{"formula": "BiSbSTe2", "sg": "R3m", "case": "-1.2% biaxial strain in the (0001) plane", "xc": "PBE+D3(BJ)", "lattice strain perpendicular to the (0001) planes [%]": 1.255}
{"formula": "In2NAs", "sg": "R3m", "case": "-1.5% biaxial strain in the (11-20) plane", "xc": "optB88-vdW", "electronic DOS in a window of about ±0.2 eV centered on the Fermi energy [states/eV per atom]": 0.189}
{"formula": "ZnCdGe₄O₁₀", "sg": "#38", "case": "(001) biaxial strain, ε = -2.4%", "xc": "LDA", "remark": "doubtful: it relaxed to a cell whose proportions differ from the given one's by over 8%", "strain energy per atom [meV per atom]": 9.018, "mean in-plane stress σ∥ (positive = tensile) [GPa]": -5.545}
{"formula": "InNaI₂O₆", "sg": "#7", "case": "(001) biaxial strain, ε = +0.75%", "xc": "GGA-PBEsol", "unit-cell parameter a [Å]": 6.006, "cell parameter along the b axis [Å]": 11.32, "length of lattice vector c [Å]": 8.747, "crystal density [g/cc]": 3.742, "average nearest-neighbor distance ⟨dNN⟩ [Å]": 1.924, "d_min(In–first shell) [Å]": 1.940}